Calculated properties

| formula | symmetry | case | functional | substitution energy [eV] |
|---|---|---|---|---|
| trigonal WMoAl10 | P312 | Hg at the Al position (HgAl) (site 4 of 5), substitution level 1/30 | SevenNet-0 (machine-learned potential) | 1.08 |